Calculated properties

formula; space group; theory; distance from palladium to the closest atom in its first coordination shell [Å]; distance from Pd to its farthest first-shell neighbor [Å]
PdPtSi₄Ti₂; Pm, No. 6; r2SCAN; 2.426; 2.786